- CoRu3 in P-6m2, No. 187, neutral Co on the Ru site (Co_Ru) (next to 3 Co and 9 Ru), in the cobalt-rich limit, using a cell of 36 atoms: r2SCAN formation enthalpy 0.47 eV